Computed values

## Pd$_{2}$Ni$_{2}$SiGe$_{3}$ (space group Pm, monoclinic)
PET-OMat-S (machine-learned potential) results
VRH shear modulus G: 45.53 GPa
polycrystalline Young's modulus (Hill): 122.1 GPa

## MnFe$_{2}$Ni (space group P3m1, trigonal)
SevenNet-0 (machine-learned potential) results
VRH shear modulus G: 114.5 GPa
polycrystalline Young's modulus (Hill): 296.6 GPa
elastic stiffness constant C$_{11}$: 419.9 GPa
elastic stiffness constant C$_{12}$: 225.0 GPa
elastic stiffness constant C$_{13}$: 94.21 GPa
elastic stiffness constant C$_{33}$: 509.9 GPa